Crystal  Case  Theory  Atomic-sphere magnetic moment of the C at t = 51.16 fs [μB]  Atomic-sphere magnetic moment of the C at t = 66.25 fs [μB]
pristine TaC(100)  recoil ejection of C from the surface, 9.255 eV primary knock-on atom C in the topmost position, 5 C–Ta bonds to the slab, directed along the normal toward vacuum, 0.79 nm² cell, 0 K, one simulation  r2SCAN molecular dynamics  1.07  1.07